Simulation summary

With r2SCAN-L, we obtain for monoclinic Cs$_3$KNa$_2$As$_2$ [C2/m, #12] (remark: doubtful: it includes the strain energy of another functional's geometry) an energy of mixing from Cs3Na3As2 and Cs3K3As2 in the R-3m structure of -10.32 meV/atom.

With SevenNet-l3i5 (machine-learned potential), we obtain for Cs3K2NaAs2 [C2/m] (remark: doubtful: the cell and its end members may not have kept one structure) an energy of mixing from Cs3Na3As2 and Cs3K3As2 in the R-3m structure of -2.965 meV/atom.